Simulation summary

GaSBr in Pmmn / PBE (remark: doubtful) / electron effective mass m* 0.69 m₀
SnZrSr2O6 in P4/m, biaxial ε∥ = +1%, (110) plane / LDA / electron effective mass m* 0.44 m₀
ordered W0.25Mo0.75Te2 in Imm2 / rev-vdW-DF2 (remark: doubtful) / electron effective mass m* 0.47 m₀
GaInO3 in I4/mcm / PBE / electron effective mass m* 0.12 m₀
ZrPtS4 in C2/m / r2SCAN+rVV10 / electron effective mass m* 0.41 m₀
Al2PAs in P3m1, -4.5% biaxial strain in the (11-20) plane / PBE+D3 / electron effective mass m* 0.34 m₀
ZrPbSr2O6 in Fm-3m / SCAN / electron effective mass m* 0.37 m₀
Na2Si2Se5 in Cmcm, -2.25% biaxial strain in the (100) plane / PBEsol (remark: doubtful) / electron effective mass m* 0.71 m₀